Simulation summary

PBEsol run on MgZn5S5Se (space group Cm), neutral Mg-on-Zn antisite (site 3 of 5), 36-atom cell finished: calculated widest gap near the Fermi level = 2.061 eV, calculated gap between filled and empty levels = 2.061 eV
r2SCAN+SOC run on Nb2MoGa2 (space group P4/mbm), (100) surface, 13.5 Å film finished: work function = 4.3 eV
PBEsol run on Cd1 O3 Sn1 Zn1 (space group P2₁/m), (010) facet, slab thickness = 8.8 Å finished: ionization energy = 5.1 eV
HSE06 run on C6 Si5 Sn1 (space group Pmm2), Ga_Sn, substituted fraction x = 1/6 (remark: doubtful: it includes the strain energy of another functional's geometry) finished: substitution energy = -0.2 eV